Simulation summary

## AuCu4Sn3 [Pmm2]
HSE06 results
mean atomic volume: 18.4 Å³ per atom

## CoTeO [P4/nmm]
GGA-PBEsol results
remark: doubtful: the run may have ended in a false, metastable or unconverged electronic or spin state
mean atomic volume: 17.0 Å³ per atom